We ran r2SCAN meta-GGA on the Sc-Ir-In compound Sc4Ir5In in P4/mmm and found that its bulk modulus B0 is 185 GPa. We ran r2SCAN meta-GGA on the cerium ruthenium boride CeRu2B2 in Fddd and found that its Ce 5d PDOS per atom integrated over occupied states is 2.0, its cerium 5d band centre (filled states only, Fermi level at zero) is -2.77 eV, its Ce 4f PDOS per atom integrated over occupied states is 1.1, its cerium 4f band centre (filled states only, Fermi level at zero) is -0.61 eV, its Ru 4d PDOS per atom integrated over occupied states is 7.2 and its ruthenium 4d band centre (filled states only, Fermi level at zero) is -2.84 eV. We ran r2SCAN+rVV10 on Tl5Po2Cl in I4/mcm and found that its formation energy from the elements is -0.48 eV atom⁻¹. When C15H10MnO7 in C2/c is calculated with r2SCAN+rVV10, the convex hull distance ΔE_hull is 168 meV atom⁻¹, the E_coh per atom is 5.44 eV atom⁻¹ and the theoretical density is 1.84 g/cm3. When the 193Ir Mössbauer spectrum of Ca3Ir7B2 in R-3m is calculated with r2SCAN meta-GGA, the average isomer shift relative to Ir metal is 0.76 mm/s. When the zirconium ruthenium silicide Zr3Ru2Si4 in C2/m is calculated with r2SCAN meta-GGA, the volume per atom is 16.4 Å^3/atom. When Ce2Te4O11 in C2/c is calculated with r2SCAN+U, the energy separation to the next valence band of the same spin is 0.00 eV and the magnitude of the VBM offset between spin channels is 2.33 eV. When the scandium cobalt iridium boride ScCoIr2B in P4/mmm is calculated with r2SCAN meta-GGA, the DOS(EF) is 0.28 per eV per atom. We ran r2SCAN+rVV10 on the cesium tin oxide Cs2Sn2O3 in Pnma and found that its average QTAIM charge of Cs is 0.80 e, its average QTAIM charge of Sn is 1.21 e and its average QTAIM charge of O is -1.34 e. When BiMgS2Cl in C2/m is calculated with r2SCAN meta-GGA, the Bi 6s PDOS per atom integrated over occupied states is 1.9, the centre of gravity of the occupied Bi 6s states with respect to the top of the valence band is -9.68 eV, the Bi 6p PDOS per atom integrated over occupied states is 2.2, the S 3p PDOS per atom integrated over occupied states is 4.9, the centre of gravity of the occupied S 3p states with respect to the top of the valence band is -1.96 eV and the Cl 3p PDOS per atom integrated over occupied states is 5.7. When Cs4PuS4 in I-42m is calculated with r2SCAN+rVV10, the shortest Pu–S distance is 2.55 Å and the shortest Cs–S distance is 3.49 Å. When the U-Rh-Zn compound URh5Zn2 in I4/mmm is calculated with r2SCAN meta-GGA, the CIE L* is 82, the CIE 1976 a* coordinate is 0.00, the color parameter b* is -1 and the CIELAB chroma C* is 1. When Hf2Pt4Zn3 in C2/m is calculated with r2SCAN meta-GGA, the volume per atom is 15.8 Å^3/atom. When the niobium rhodium silicide NbRh5Si in P4/mmm is calculated with r2SCAN meta-GGA, the reflectivity for light of wavelength 450 nm is 63 %, the reflectivity for light of wavelength 550 nm is 56 %, the reflectivity for light of wavelength 633 nm is 53 % and the reflectivity for light of wavelength 650 nm is 53 %. When the La-Rh-Cu-Ga compound LaRhCuGa2 in P4/nmm is calculated with r2SCAN meta-GGA, the Cu 3d PDOS per atom integrated over occupied states is 9.7, the copper 3d band centre (filled states only, Fermi level at zero) is -3.36 eV, the Ga 4s PDOS per atom integrated over occupied states is 1.2, the gallium 4s band centre (filled states only, Fermi level at zero) is -6.50 eV, the Ga 4p PDOS per atom integrated over occupied states is 2.2 and the gallium 4p band centre (filled states only, Fermi level at zero) is -2.66 eV. We ran r2SCAN+U+rVV10 on the nickel manganese oxide NiMn2O6 in P-31m and found that its net spin moment is 0.67 Bohr magnetons per atom.